{"formula": "NbHfGe (112)", "sg": "I4/mmm, tetragonal", "xc": "PBEsol", "electron work function [eV]": 4.38}
{"formula": "LuSi2", "sg": "P6/mmm", "case": "(10-11) surface", "xc": "r2SCAN", "remark": "on (10−11), N next to Lu and Si, H to Si", "energy of dissociatively adsorbed NH3 with adjacent fragments, using the r²SCAN functional [eV]": -0.45}
{"formula": "AgY2Se", "sg": "P6_3/mmc, hexagonal", "xc": "r2SCAN", "remark": "the magnetic order is undecided", "net magnetization [μB/atom]": 0.00}
{"formula": "ZrPd6Zn", "sg": "P4/mmm", "xc": "r2SCAN", "area-averaged γ of the equilibrium crystal shape (ECS) [J m⁻²]": 1.66, "proportion of the equilibrium particle surface occupied by the dominant facet type [%]": 40, "Wulff shape flatness": 1.139, "elongation of the equilibrium crystal shape": 1, "formation energy at a particle size of 5 nm [eV/atom]": -0.416}